First-principles data

When Si hopping along Si²⁺-O-Si⁴⁺ at a Si(110)/SiO2 interface, model D (across 18: Si-O-Si 140°) is calculated with PET-MAD (a learned potential), the formation energy relative to the atom in crystalline Si is 3.83 eV and the energy change in the hop is 0.998 eV. We ran r2SCAN on the indium impurity in a cavity of the amorphous Ti0.50(Si,Ge)0.50 overlayer at its contact with the Si0.5Ge0.5 substrate (site 3, neighbouring 4 Ti, 3 Ge and 3 Si, sample 17) and found that its volume added by the dopant is 3.73 Å³, its energy left once the dopant is taken out is 0.00 eV and its volume change left once the dopant is taken out, in size is 0.18 Å³. We ran r2SCAN on the Σ9(221) interface in a bicrystal of copper and found that its boundary energy is 0.867 J/m², its excess volume is 0.297 Å and its specific resistance is 0.2539 fΩ m². When the insertion reaction of CHCl with the H3C–GeH3 σ bond is calculated with OrbMol (a learned potential, on PBE0 structures), the insertion barrier is 32.56 kJ/mol, the reaction energy is -351.36 kJ/mol and the singlet-triplet gap of the attacker is 23.38 kJ/mol. When an O-covered Pb monolayer on Pb/Tl(0001) under a strain of +4% is calculated with the mean of r2SCAN and BEEF-vdW (remark: the structure didn't stay intact), the O adsorption energy at 1/4 ML is -1.50 eV, the O adsorption energy from 1/4 to 1/2 ML is -1.69 eV, the O adsorption energy from 1/2 to 1 ML is -1.74 eV, the change in work function at 1/4 ML is 0.13 eV and the energy of swapping the top two layers under oxygen is 0.00 eV/atom. When O2 on O-precovered Ir(111) (θ_O = 3/8 ML, O adjacent to the pair) is calculated with the mean of r2SCAN and BEEF-vdW, the O2 dissociation barrier is 0.25 eV, the O2 dissociative adsorption energy is -1.69 eV and the work function before O2 arrives is 6.06 eV. We ran PET-MAD (a learned potential, unrelaxed) on P for Si in plane 2 (site 1, with 1 Ge and 3 Si as neighbours) at a contact of amorphous Ti0.33(Si,Ge)0.67 on Si0.5Ge0.5, sample 4 and found that its segregation energy from the bulk is 0.000104 eV. When B for Ge in plane 4 (site 3, with 3 Ge and 1 Si as neighbours) at a contact of amorphous Ti0.33(Si,Ge)0.67 on Si0.5Ge0.5, sample 2 is calculated with r2SCAN (VASP, relaxed), the segregation energy from the bulk is 0.199 eV, the shift of the electron barrier is 0.657 eV and the volume added by the dopant is -13.4 Å³. We ran r2SCAN on a Σ13(510) molybdenum grain boundary containing one vacancy at the spacious site and another at the compressed site and found that its segregation energy per defect is -3.00 eV, its boundary energy is 2.00 J/m², its excess volume is 0.226 Å and its specific resistance is 0.5838 fΩ m². We ran r2SCAN (VASP, relaxed, force limit: 0.01) on the S dopant occupying Ge site 4 in plane 1 of an amorphous Ti0.50Ge0.50 contact to Ge (2 Ti and 3 Ge nearest neighbors, sample 3) and found that its segregation energy from the bulk is -1.96 eV, its shift of the electron barrier is -0.288 eV and its volume added by the dopant is -3.70 Å³. We ran PET-MAD (a learned potential) on a (10-11) grain boundary in Ru with S for its roomy atom and found that its segregation energy per defect is 0.0220 eV, its boundary energy is 0.425 J/m² and its excess volume is 1.14 Å. We ran HSE06+SOC on substitutional Sn on Si site 11 (6 Ti and 2 Si neighbors) in the film of the amorphous Ti0.62Si0.38/Si contact (sample 2) and found that its segregation energy from the bulk is 0.526 eV and its shift of the electron barrier is 0.0158 eV. When N hopping along Ge(for Si¹⁺)-B(for O)-Ge(for Si³⁺) at a Si(001)/SiO2 interface, model B (across 31: Si-O-Si 167°) at +10.0% strain is calculated with HSE06, the energy change in the hop is -0.589 eV and the migration barrier is 2.15 eV. We ran r2SCAN (VASP, relaxed, spin orbit: False) on substitutional In on Si site 4 (1 Ni, 2 Ge and 2 Si neighbors) in plane 2 of the amorphous Ni0.50(Si,Ge)0.50/Si0.5Ge0.5 interface (sample 4) and found that its segregation energy from the bulk is -0.814 eV, its shift of the electron barrier is 0.064 eV and its volume added by the dopant is 8.89 Å³. We ran PET-MAD (a learned potential) on the (001) Si/SiO2 interface (model B) with phosphorus diffusing along Si³⁺-Si³⁺-O (entry #2, Si-Si = 2.26 Å, Si-O-Si = 125°) and found that its formation energy relative to the atom in crystalline Si is 4.18 eV and its energy change in the hop is 0.118 eV. When silicon contacted by amorphous Ti0.50Si0.50 (sample 11) with Ga in place of Si at site 1 of plane 4 (4 neighboring Si atoms) is calculated with r2SCAN (VASP, relaxed), the segregation energy from the bulk is -0.887 eV, the shift of the electron barrier is 0.448 eV and the volume added by the dopant is 0.797 Å³.